crystal  space group  case  theory  MLIP migration barrier of interstitial Cu along the lowest-energy path [eV]
Mn2Te3O8  C2/c  ion: Cu, by: interstitial, directions: 1  a learned potential (on structures that it relaxed and DFT didn't)  0.828
geikielite (magnesium titanate)  R-3  ion: Cu, by: interstitial, directions: 1  a learned potential (on structures that it relaxed and DFT didn't)  1.85
ilmenite-type zinc metagermanate  R-3  ion: Cu, by: interstitial, directions: 1  a learned potential (on structures that it relaxed and DFT didn't)  0.985